Calculated properties

transition state in the aqueous oxidation of the Ge-H bond of GeH3-H by ClO⁻, 3 further explicit waters, etchant at 1 mol/L, one-step oxidation; at this point: Ge-O forms, H-O forms, Ge-H breaks and O-Cl breaks by B3LYP-D4/C-PCM → internuclear distance of the scissile Ge–H bond to the leaving group 1.656 Å, unsigned wavenumber of the imaginary mode 656 1/cm, length of the forming Ge–O bond 2.868 Å, entering group–reaction centre–leaving group angle 12 deg
transition state in the aqueous oxidation of the Ge-H bond of Ge(GeH3)3-H (a cluster model of germanium) by H2O2 with F⁻, 3 further explicit waters, etchant at 1 mol/L, its parts already together, one-step oxidation; at this point: Ge-O forms, H-O forms, Ge-H breaks, O-O breaks and H transfer by B3LYP-D4/C-PCM → internuclear distance of the scissile Ge–H bond to the leaving group 1.660 Å, unsigned wavenumber of the imaginary mode 838 1/cm, length of the forming Ge–O bond 2.966 Å, entering group–reaction centre–leaving group angle 7 deg
transition state in the aqueous cleavage of the Ge-H bond of GeH2(SiH3)-H (a cluster model of SiGe) by F⁻, 3 further explicit waters, etchant at 1 mol/L, direct path with no adduct; at this point: Ge-F forms, Ge-O forms, Ge-H breaks and H transfer by B3LYP-D4/C-PCM → internuclear distance of the scissile Ge–H bond to the leaving group 2.117 Å, unsigned wavenumber of the imaginary mode 585 1/cm